Computed values

Calculations on a surface N atom (bonded to Si, and to W of the adsorbate; 0.1 Å below the adsorbate-free surface's top heavy atom) beside reacted WF6 (split into F4W (on N and Si) and 2 × F (on Si)) on bare β-Si3N4 (0001) surface (coverage = 0.67/nm2) with r2SCAN+rVV10 (remark: the surface is metastable, as it has a lower form; other products may be lower) yield a d(N–Si) of 1.80 Å and a surface–adsorbate N–W bond length of 1.72 Å.

With HSE06 at r2SCAN's lattice, we obtain for a defect pair of germanium incorporated on the silicon sublattice and nitrogen incorporated on the oxygen sublattice in α-quartz SiO2 (charge state 0, C1 symmetry) a N–Si bond length at the defect of 1.715 Å.